First-principles data

With vdW-DF2, we obtain for WF6 on clean RuAl(110) (molecular adsorbate, areal density 1.00 nm⁻²) (remark: the same calculation in r2SCAN+rVV10 missed its lab check; partly dissociated, with a bond stretched by over 18%; at best metastable, as a reacted form is lower in r2SCAN+rVV10) an energy of adsorption, negative when adsorption is favorable of -1.29 eV. Calculations on HCl adsorbed on bare β-Si3N4(0001) (coverage 0.67 per nm², intact) with RPA@PBEsol//r2SCAN+rVV10 (remark: not checked against measurements; the surface is metastable, as it has a lower form; at best metastable, as a reacted form is lower in r2SCAN+rVV10) yield an energy of adsorption, negative when adsorption is favorable of -0.57 eV. Calculations on BCl3 on NH2/H-terminated Si(100)-(2×1), one of each per dimer, with the NH2 groups all on one side of the dimer row (molecular adsorbate, areal density 0.85 nm⁻²) with r2SCAN+rVV10 (remark: not checked against measurements) yield an energy of adsorption, negative when adsorption is favorable of -1.49 eV. Calculations on BuNH2 adsorbed on Ru(0001), with a full layer of H in fcc hollows (coverage 0.99 per nm², intact) with rev-vdW-DF2 (remark: not checked against measurements) yield an energy of adsorption, negative when adsorption is favorable of -0.66 eV.